[r²SCAN] amorphous Ga-Zn oxide (Ga:Zn = 1:2), O atom (bonded to 1 Ga and 3 Zn; 3.88 Å from the defect) at interstitial H (charge -1; as H on metal; nearest metals Zn at 1.7 Å, Zn at 1.8 Å, Zn at 1.9 Å, Zn at 2.6 Å and Zn at 3.3 Å) (remark: not checked against measurements; a learned potential made the glass; usually not the lowest form at this charge; without the cell's charged background, about 0.2 eV higher per unit of positive charge; with the core hole its sign may differ): initial-state O 1s core-level binding energy shift relative to the O average in the defect-free film = 0.44 eV, change in the atom's initial-state O 1s binding energy on introducing the defect = 0.02 eV
[r²SCAN] amorphous In-Ga oxide (In:Ga = 3:1), O atom (neighbours Ga at 1.85 Å (which has 4 O), In at 2.08 Å (6 O), In at 2.16 Å (6 O)), defect-free, quenched sample 6 (remark: not checked against measurements; a learned potential made the glass): initial-state O 1s core-level binding energy shift relative to the O average in the defect-free film = 0.00 eV
[r²SCAN] amorphous ternary oxide containing indium and zinc in a mole ratio of 1 to 3, O atom (bonded to 2 In and 2 Zn; 2.62 Å from the defect) at an O vacancy with one H 3.0 Å away (charge -1; as H on metal; the missing O was bonded to 1 In and 3 Zn; the metals nearest to the vacant site are Zn at 1.4 Å, Zn at 1.5 Å, In at 2.1 Å, Zn at 2.5 Å and Zn at 3.2 Å) (remark: not checked against measurements; a learned potential made the glass; it may ionize in a larger cell; metals trap two of the electrons, and in HSE06 such forms are almost never as stable as charge +1; without the cell's charged background, about 0.2 eV higher per unit of positive charge; with the core hole its sign may differ): initial-state O 1s core-level binding energy shift relative to the O average in the defect-free film = -0.12 eV, change in the atom's initial-state O 1s binding energy on introducing the defect = 0.04 eV
[r²SCAN] amorphous ternary oxide containing indium and zinc in a mole ratio of 5 to 1, O atom (bonded to 4 In; 3.57 Å from the defect) at two interstitial H from a split H2 (charge 0; as one H on metal and a hydroxyl; the metals nearest to either H are In at 1.8 Å, Zn at 2.3 Å, Zn at 2.4 Å, In at 2.8 Å and In at 2.8 Å) (remark: not checked against measurements; a learned potential made the glass; with the core hole its sign may differ): initial-state O 1s core-level binding energy shift relative to the O average in the defect-free film = 0.15 eV, change in the atom's initial-state O 1s binding energy on introducing the defect = 0.11 eV
[r²SCAN] amorphous ternary oxide containing indium and gallium in a mole ratio of 1 to 2, O atom (bonded to 3 In and 1 Ga; 3.18 Å from the defect) at an O vacancy holding one H (charge +1; as H on metal; the missing O was bonded to 2 In and 2 Ga; nearest metals Ga at 1.9 Å, In at 2.1 Å, In at 2.3 Å, Ga at 2.5 Å and Ga at 3.7 Å) (remark: not checked against measurements; a learned potential made the glass; the structure isn't a minimum in HSE06; without the cell's charged background, about 0.2 eV higher per unit of positive charge; with the core hole its sign may differ): initial-state O 1s core-level binding energy shift relative to the O average in the defect-free film = 0.01 eV, change in the atom's initial-state O 1s binding energy on introducing the defect = 0.19 eV
[r²SCAN] amorphous ternary oxide containing gallium and zinc in a mole ratio of 1 to 5, O atom (bonded to 1 Ga and 3 Zn; 2.82 Å from the defect) at an O vacancy (charge 0; the missing O was bonded to 4 Zn; nearest metals Zn at 1.6 Å, Zn at 1.7 Å, Zn at 1.7 Å, Zn at 2.0 Å and Zn at 3.1 Å) (remark: not checked against measurements; a learned potential made the glass; with the core hole its sign may differ): initial-state O 1s core-level binding energy shift relative to the O average in the defect-free film = 0.10 eV, change in the atom's initial-state O 1s binding energy on introducing the defect = 0.07 eV
[r²SCAN] amorphous ternary oxide containing indium and gallium in a mole ratio of 1 to 5, O atom (bonded to 1 In and 3 Ga; 3.17 Å from the defect) at interstitial H (charge -1; as a hydroxyl; nearest metals Ga at 2.3 Å, Ga at 2.5 Å, Ga at 2.6 Å, Ga at 2.7 Å and Ga at 2.7 Å) (remark: not checked against measurements; a learned potential made the glass; metals trap two of the electrons, and in HSE06 such forms are almost never as stable as charge +1; includes a lasting rearrangement of the glass; without the cell's charged background, about 0.2 eV higher per unit of positive charge; with the core hole its sign may differ): initial-state O 1s core-level binding energy shift relative to the O average in the defect-free film = 0.51 eV, change in the atom's initial-state O 1s binding energy on introducing the defect = 0.10 eV
[r²SCAN] amorphous In-Ga oxide (In:Ga = 2:1), O atom (bonded to 2 In and 1 Ga; 3.84 Å from the defect) at an O vacancy (charge 0; the missing O was bonded to 2 In and 1 Ga; nearest metals In at 1.7 Å, In at 1.9 Å, Ga at 2.0 Å, In at 3.6 Å and In at 3.8 Å) (remark: not checked against measurements; a learned potential made the glass; with the core hole its sign may differ): initial-state O 1s core-level binding energy shift relative to the O average in the defect-free film = 0.09 eV, change in the atom's initial-state O 1s binding energy on introducing the defect = 0.02 eV
[r²SCAN] amorphous In-Ga oxide (In:Ga = 1:1), O vacancy (charge +2) (remark: not checked against measurements; a learned potential made the glass; without the cell's charged background, about 0.2 eV higher per unit of positive charge; with the core hole its sign may differ; some sites aren't minima in HSE06; some sites include a lasting rearrangement of the glass): ΔBE(O 1s) (initial state, with defect minus without for the same atoms, mean over O at r ≤ 4 Å from the defect, 38-site average) = 0.16 eV, defect-induced change in the average initial-state 1s binding energy of the same oxygen atoms within 4 Å of the defect (minimum across 38 sites) = -0.10 eV, O 1s core-level shift ΔE_B in the initial-state approximation, averaged over all O within 4 Å of the defect and referenced to those atoms without the defect (highest value among 38 sites) = 0.46 eV
[r²SCAN] low-density non-crystalline InGaZnO4 (mass density 5.53 g/cm³), O atom (bonded to 3 In and 1 Ga; to 4 In without the defect; 3.84 Å from the defect) at an O vacancy with one H 2.5 Å away (charge -1; as H on metal; the missing O was bonded to 4 In; the metals nearest to the vacant site are In at 1.9 Å, In at 2.0 Å, In at 2.5 Å, In at 2.7 Å and Ga at 3.6 Å) (remark: not checked against measurements; a learned potential made the glass; metals trap two of the electrons, and in HSE06 such forms are almost never as stable as charge +1; includes a lasting rearrangement of the glass; without the cell's charged background, about 0.2 eV higher per unit of positive charge; with the core hole its sign may differ): initial-state O 1s core-level binding energy shift relative to the O average in the defect-free film = -0.31 eV, change in the atom's initial-state O 1s binding energy on introducing the defect = -0.27 eV
[r²SCAN] amorphous In-Ga-Zn oxide (In:Ga:Zn = 10:1:1), O atom (bonded to 3 In; to 4 In without the defect; 3.25 Å from the defect) at an O vacancy holding one H (charge -1; as H on metal; the missing O was bonded to 3 In; nearest metals In at 1.8 Å, In at 2.2 Å, In at 2.2 Å, In at 2.9 Å and In at 3.6 Å) (remark: not checked against measurements; a learned potential made the glass; it may ionize in a larger cell; metals trap two of the electrons, and in HSE06 such forms are almost never as stable as charge +1; without the cell's charged background, about 0.2 eV higher per unit of positive charge; with the core hole its sign may differ): initial-state O 1s core-level binding energy shift relative to the O average in the defect-free film = -0.59 eV, change in the atom's initial-state O 1s binding energy on introducing the defect = -0.33 eV
[r²SCAN] amorphous oxide with a metal composition of In:Ga:Zn = 2:3:1, O atom (bonded to 2 Ga; 2.79 Å from the defect) at an O vacancy holding one H (charge -1; as H on metal; the missing O was bonded to 2 In, 1 Ga and 1 Zn; nearest metals In at 2.1 Å, Zn at 2.1 Å, Ga at 2.3 Å, In at 2.9 Å and Ga at 3.4 Å) (remark: not checked against measurements; a learned potential made the glass; it may ionize in a larger cell; metals trap two of the electrons, and in HSE06 such forms are almost never as stable as charge +1; without the cell's charged background, about 0.2 eV higher per unit of positive charge; with the core hole its sign may differ): initial-state O 1s core-level binding energy shift relative to the O average in the defect-free film = -0.46 eV, change in the atom's initial-state O 1s binding energy on introducing the defect = 0.17 eV
[r²SCAN] amorphous oxide with a metal composition of In:Ga:Zn = 1:4:1, O atom (bonded to 1 In and 2 Ga; 3.76 Å from the defect) at interstitial H (charge +1; as a hydroxyl; nearest metals Ga at 2.4 Å, Ga at 2.4 Å, Ga at 2.8 Å, Zn at 2.9 Å and Ga at 3.0 Å) (remark: not checked against measurements; a learned potential made the glass; without the cell's charged background, about 0.2 eV higher per unit of positive charge; with the core hole its sign may differ): initial-state O 1s core-level binding energy shift relative to the O average in the defect-free film = -0.44 eV, change in the atom's initial-state O 1s binding energy on introducing the defect = 0.03 eV
[r²SCAN] amorphous ternary oxide containing indium and zinc in a mole ratio of 1 to 2, O atom (bonded to 1 In and 3 Zn; 3.23 Å from the defect) at an O vacancy with one H 2.6 Å away (charge -1; as H on metal; the missing O was bonded to 2 In and 1 Zn; the metals nearest to the vacant site are Zn at 1.7 Å, In at 1.7 Å, In at 1.9 Å, In at 3.2 Å and Zn at 3.7 Å) (remark: not checked against measurements; a learned potential made the glass; metals trap two of the electrons, and in HSE06 such forms are almost never as stable as charge +1; without the cell's charged background, about 0.2 eV higher per unit of positive charge; with the core hole its sign may differ): initial-state O 1s core-level binding energy shift relative to the O average in the defect-free film = 0.20 eV, change in the atom's initial-state O 1s binding energy on introducing the defect = -0.07 eV
[r²SCAN] amorphous In-Ga-Zn oxide (In:Ga:Zn = 3:1:1), O atom (bonded to 3 In; 3.28 Å from the defect) at an O vacancy (charge 0; the missing O was bonded to 2 In and 1 Ga; nearest metals In at 1.6 Å, Ga at 1.7 Å, In at 2.2 Å, In at 3.1 Å and Zn at 3.5 Å) (remark: not checked against measurements; a learned potential made the glass; with the core hole its sign may differ): initial-state O 1s core-level binding energy shift relative to the O average in the defect-free film = -0.39 eV, change in the atom's initial-state O 1s binding energy on introducing the defect = -0.10 eV
[r²SCAN] amorphous ternary oxide containing gallium and zinc in a mole ratio of 1 to 1, O atom (bonded to 2 Ga and 1 Zn; 2.78 Å from the defect) at interstitial H (charge +1; as a hydroxyl; nearest metals Ga at 2.4 Å, Zn at 2.4 Å, Ga at 2.7 Å, Ga at 2.7 Å and Zn at 2.9 Å) (remark: not checked against measurements; a learned potential made the glass; includes a lasting rearrangement of the glass; without the cell's charged background, about 0.2 eV higher per unit of positive charge; with the core hole its sign may differ): initial-state O 1s core-level binding energy shift relative to the O average in the defect-free film = 0.47 eV, change in the atom's initial-state O 1s binding energy on introducing the defect = 0.08 eV
[r²SCAN] amorphous oxide with a metal composition of In:Ga:Zn = 1:1:4, O atom (bonded to 1 Ga and 2 Zn; 3.40 Å from the defect) at interstitial H (charge +1; as a hydroxyl; nearest metals Zn at 2.4 Å, Zn at 2.5 Å, Zn at 2.5 Å, Zn at 2.7 Å and In at 3.2 Å) (remark: not checked against measurements; a learned potential made the glass; without the cell's charged background, about 0.2 eV higher per unit of positive charge; with the core hole its sign may differ): initial-state O 1s core-level binding energy shift relative to the O average in the defect-free film = 0.09 eV, change in the atom's initial-state O 1s binding energy on introducing the defect = 0.04 eV
[r²SCAN] amorphous ternary oxide containing gallium and zinc in a mole ratio of 5 to 1, O atom (bonded to 3 Ga and 1 Zn; 3.47 Å from the defect) at an O vacancy holding two H (charge +2; as one H on metal and a hydroxyl; the missing O was bonded to 3 Ga; nearest metals Ga at 1.8 Å, Ga at 1.8 Å, Ga at 2.5 Å, Ga at 3.3 Å and Ga at 3.4 Å) (remark: not checked against measurements; a learned potential made the glass; without the cell's charged background, about 0.2 eV higher per unit of positive charge; with the core hole its sign may differ): initial-state O 1s core-level binding energy shift relative to the O average in the defect-free film = 0.03 eV, change in the atom's initial-state O 1s binding energy on introducing the defect = 0.05 eV
[r²SCAN] amorphous oxide with a metal composition of In:Ga:Zn = 1:1:2, O atom (bonded to 2 In, 1 Ga and 1 Zn; 3.89 Å from the defect) at an O vacancy (charge 0; the missing O was bonded to 1 In and 2 Zn; nearest metals Zn at 1.9 Å, Zn at 2.0 Å, Ga at 2.7 Å, In at 2.7 Å and Zn at 3.5 Å) (remark: not checked against measurements; a learned potential made the glass; with the core hole its sign may differ): initial-state O 1s core-level binding energy shift relative to the O average in the defect-free film = 1.04 eV, change in the atom's initial-state O 1s binding energy on introducing the defect = 0.15 eV
[r²SCAN] amorphous In-Ga-Zn oxide (In:Ga:Zn = 2:1:2), O atom (bonded to 1 In, 1 Ga and 2 Zn; 3.56 Å from the defect) at interstitial H (charge -1; as a hydroxyl; nearest metals In at 2.7 Å, Zn at 2.7 Å, Zn at 2.7 Å, Ga at 2.9 Å and Zn at 3.0 Å) (remark: not checked against measurements; a learned potential made the glass; metals trap two of the electrons, and in HSE06 such forms are almost never as stable as charge +1; includes a lasting rearrangement of the glass; without the cell's charged background, about 0.2 eV higher per unit of positive charge; with the core hole its sign may differ): initial-state O 1s core-level binding energy shift relative to the O average in the defect-free film = 0.04 eV, change in the atom's initial-state O 1s binding energy on introducing the defect = -0.35 eV
[r²SCAN] amorphous oxide with a metal composition of In:Ga:Zn = 2:1:3, O atom (bonded to 2 In, 1 Ga and 1 Zn; 3.65 Å from the defect) at interstitial H (charge +1; as a hydroxyl; nearest metals In at 2.5 Å, In at 2.7 Å, In at 2.8 Å, Zn at 2.9 Å and Zn at 3.1 Å) (remark: not checked against measurements; a learned potential made the glass; without the cell's charged background, about 0.2 eV higher per unit of positive charge; with the core hole its sign may differ): initial-state O 1s core-level binding energy shift relative to the O average in the defect-free film = 0.38 eV, change in the atom's initial-state O 1s binding energy on introducing the defect = -0.01 eV
[r²SCAN] amorphous oxide with a metal composition of In:Ga:Zn = 3:2:1, O atom (bonded to 2 In, 1 Ga and 1 Zn; 3.88 Å from the defect) at interstitial H (charge -1; as H on metal; nearest metals Zn at 1.7 Å, Zn at 1.8 Å, Ga at 3.1 Å, Zn at 3.1 Å and Ga at 3.2 Å) (remark: not checked against measurements; a learned potential made the glass; usually not the lowest form at this charge; without the cell's charged background, about 0.2 eV higher per unit of positive charge; with the core hole its sign may differ): initial-state O 1s core-level binding energy shift relative to the O average in the defect-free film = 0.60 eV, change in the atom's initial-state O 1s binding energy on introducing the defect = 0.06 eV
[r²SCAN] amorphous ternary oxide containing gallium and zinc in a mole ratio of 2 to 1, O atom (bonded to 2 Ga and 1 Zn; 3.42 Å from the defect) at interstitial H (charge +1; as a hydroxyl; nearest metals Ga at 2.4 Å, Zn at 2.5 Å, Zn at 2.6 Å, Ga at 2.7 Å and Ga at 3.0 Å) (remark: not checked against measurements; a learned potential made the glass; includes a lasting rearrangement of the glass; without the cell's charged background, about 0.2 eV higher per unit of positive charge; with the core hole its sign may differ): initial-state O 1s core-level binding energy shift relative to the O average in the defect-free film = 0.38 eV, change in the atom's initial-state O 1s binding energy on introducing the defect = 0.76 eV
[r²SCAN] amorphous In-Ga-Zn oxide (In:Ga:Zn = 1:3:2), O atom (bonded to 2 Ga and 1 Zn; to 2 Ga and 2 Zn without the defect; 2.15 Å from the defect) at an O vacancy holding one H (charge +1; as H on metal; the missing O was bonded to 2 Ga and 2 Zn; nearest metals Zn at 1.7 Å, Ga at 1.9 Å, Ga at 2.3 Å, Zn at 2.4 Å and Ga at 3.4 Å) (remark: not checked against measurements; a learned potential made the glass; without the cell's charged background, about 0.2 eV higher per unit of positive charge; with the core hole its sign may differ): initial-state O 1s core-level binding energy shift relative to the O average in the defect-free film = 0.63 eV, change in the atom's initial-state O 1s binding energy on introducing the defect = 0.40 eV